First-principles data

Task: estimate the r²SCAN+rVV10 result for Rb2KBi2Cl9 (space group P321).
Answer: linear pressure coefficient of E_g -103 meV/GPa, calculated derivative of the band gap with respect to ln V 1.36 eV, calculated volume deformation potential of the minimum direct band gap 1.73 eV and hydrostatic bulk modulus 13.1 GPa

Task: estimate the r2SCAN result for Co8In (space group I4/mmm).
Answer: principal component of the electric field gradient at the indium site 0.51 ×10²¹ V/m², electric field gradient asymmetry η at the indium nucleus 0.00, In quadrupolar coupling constant C_Q (absolute value) 9.52 MHz and highest ν_NQR(In) 1.59 MHz

Task: estimate the r²SCAN+rVV10 result for Tl2H2Se (space group C2/m).
Answer: NN H–H separation 0.75 Å and shortest Tl–Se bond length 3.00 Å

Task: estimate the r2SCAN result for Y8PdAg2 (space group C2/m).
Answer: enthalpy of formation -0.24 eV/atom